First-principles data

crystal, symmetry, system, method, remark, result
HfF4(100), -, "reaction Hf* + 4 F* + 2 PEt3(g) → Hf vacancy + HfF4(PEt3)2(g) at a top Hf atom (originally bonded to 6 F), 1.52 nm² slab cell", ωB97M-V//r2SCAN+rVV10, not checked against measurements, overall reaction energy per atom removed 1.79 eV
layered hexagonal (held flat) Al0.75Sc0.25N with O on 6.25% of the anion sites and compensating vacancies on 2.08% of the cation sites, -, "stress-free, one quasi-random Al35Sc12N45O3 cell", PBEsol, not checked against measurements, lattice constant a 3.403 Å; lattice constant c 4.231 Å
β-silicon nitride, "P6_3/m, No. 176", "C substitutional on Si paired with a P substitutional on Si (C_{Si}–P_{Si}), charge -1, C1 symmetry, atom: the defect's P, with 4 N as neighbours", r2SCAN, -, "on-site force constant (stiffest axis, with all other atoms held) 68.7 eV/Å²; on-site force constant (middle axis, with all other atoms held) 38.1 eV/Å²; on-site force constant (softest axis, with all other atoms held) 36.7 eV/Å²"
"Si(100)(2×1)-Br, one Br atop each dimer atom", -, "etch step Br2(g) → Br (held as an anion, near the surface but with no covalent bond to it) + Br (on its neighbour Si and the site's own Si), with the surface's Si-Si (the named bond) parted (the first reaction of Br2 near the Si-Si back bond of (*Si)2SiBr2; once the site has reacted with 1 Br2), 1.18 nm² slab cell", RPBE//r2SCAN+rVV10, not checked against measurements; includes the strain of a crowded layer; one ligand starts as a bridge to another atom, adsorption energy before reaction (negative if bound) 0.06 eV; reaction energy (from the separated reactants to the product) 1.99 eV
Ta solute at the (10-12)[1-210] symmetrical tilt grain boundary in hcp Ru, -, 1 solute atom per 0.69 nm², PBEsol, only its sign in r2SCAN was checked against measurements, Rice-Wang change in the work of separation per solute atom (negative if embrittling) (solute at its most stable site on either fracture surface) 0.09 eV
reaction step RhCl3* + Al(CH3CH(CH2)CH3)2* → RhCl2* + Al(CH3CH(CH2)CH3)2Cl* on RhAl(110) with both Al and Rh in the terminating layer, -, -, optB88-vdW//rev-vdW-DF2, the same calculation in rev-vdW-DF2 missed its lab check, activation barrier from the separately adsorbed reactants 0.65 eV
W(110) (clean surface), -, "reaction WCl5 → WCl4* + Cl*, in-plane cell area 1.13 nm²", RPBE//r2SCAN+rVV10, not checked against measurements, reaction energy (from the separated reactants to the adsorbed products) -3.58 eV
the gas-phase oxidative addition RhCl(CO)2 + NH3 → RhH(NH2)Cl(CO)2, -, -, r2SCAN-D4//ωB97X-D3(BJ), the same calculation in ωB97M-V missed its lab check on activation energies, "activation enthalpy at 298 K (from separated reactants, singlet path) 29.0 kJ/mol"
"MoO2Cl2/wurtzite ZnO(10-10) adsorption system, fluorinated surface with 11.9 fluorine atoms/nm²", -, "coverage 0.75 per nm², reacted: split into MoO2Cl (on F, O and Zn) and Cl (on Zn), 1 Mo-Cl bond opened", RPBE-D3//r2SCAN+rVV10, "not checked against measurements; the surface is metastable, as it has a lower form; other products may be lower", reactive adsorption energy from the gas (negative if exothermic) -0.88 eV
(101) surface of α-cristobalite SiO2 with a single-silanol density of 4.9 nm⁻², -, "Ga atom (bonded to 3 C, and to O of the surface) of intact adsorbed GaMe3, 0.61 nm⁻² coverage", r2SCAN ΔSCF on r2SCAN+rVV10 geometries, not checked against measurements, core-level Ga 2p3/2 binding-energy shift (relative to Ga bonded to 3 C in gaseous GaMe3) -1.20 eV; initial-state part of the Ga 2p3/2 shift (relative to Ga bonded to 3 C in gaseous GaMe3) -0.45 eV; final-state (screening) part of the Ga 2p3/2 shift (relative to Ga bonded to 3 C in gaseous GaMe3) -0.75 eV
electron-attachment-induced CO loss from gas-phase MnH(CO) giving MnH⁻, -, -, PBE0-D3(BJ)//ωB97X-D3(BJ), not checked against measurements, thermochemical threshold energy at 0 K 0.18 eV
(10-11)-oriented Al5W surface, "P6_322, No. 182", "outer planes as cut: Al/Al/Al/Al at depths of 0.0/0.3/0.6/0.9 Å, number 1 by rising energy of 2 such terminations, which differ deeper down", RPBE//rev-vdW-DF2, not checked against measurements, surface energy (at mid-range chemical potentials) 1.37 J/m2